| Crystal | Symmetry | Method | Result |
|---|---|---|---|
| BaB₂C₆ | Cm, #8 | DFT-r2SCAN | calculated band gap 0.0 eV |
| CaGaAlO₄ | Imma, #74 | DFT-HSE06 | net moment 0.0 μB per atom |